Simulation summary

With rev-vdW-DF2, we obtain for Mo(cyclo[CCHCHCHCH])Cp adsorbed on Si-terminated tetragonal MoSi2(112) (remark: some starts fell apart, so it may be short-lived) a shortest bond from adsorbate Mo to surface Si of 2.60 Å, a shortest bond from adsorbate Mo to surface Mo of 3.36 Å, a shortest bond from adsorbate C to surface Si of 1.85 Å, a longest Mo-C bond length within the adsorbate of 2.41 Å and a longest C-C bond length within the adsorbate of 1.54 Å.